Calculated properties

* trigonal Pb$_{4}$C$_{3}$Ge (11$\bar{2}$0) in P3m1, 5.9 Å film: PET-MAD-S 1.6 (machine-learned potential) specific surface energy -0.4 J/m^2
* trigonal Te in P3221, (0001) surface, 4.0 Å film: r²SCAN (remark: doubtful: it includes the strain energy of another functional's geometry) specific surface energy 0.5 J/m^2
* orthorhombic BiSbSe$_{3}$ (100) in Pnma, 5.8 Å film: MACE-MPA-0 (machine-learned potential) specific surface energy 0.0 J/m^2
* ZrSiC2 in R3m, (11-20) surface, 6.6 Å film: GGA-PBE (remark: doubtful: it includes the strain energy of another functional's geometry) specific surface energy 1.4 J/m^2
* rhombohedral Zn$_{2}$SSe (11$\bar{2}$0) in R3m, 5.8 Å film: RPBE (remark: doubtful: it includes the strain energy of another functional's geometry) specific surface energy 0.2 J/m^2
* AlN in Fm-3m, (110) surface, 11.5 Å film: LDA (remark: doubtful: it includes the strain energy of another functional's geometry) specific surface energy 3.8 J/m^2
* rock-salt niobium(IV) carbide (110) in Fm$\bar{3}$m, 9.4 Å film: GGA-PBEsol specific surface energy 3.4 J/m^2; vs observed: NbC (Fm-3m): mean surface energy = 2.35 J/m²
* Al3PN2 in Cmc21, (110) surface, 5.0 Å film: LDA (remark: doubtful: it includes the strain energy of another functional's geometry) specific surface energy 1.5 J/m^2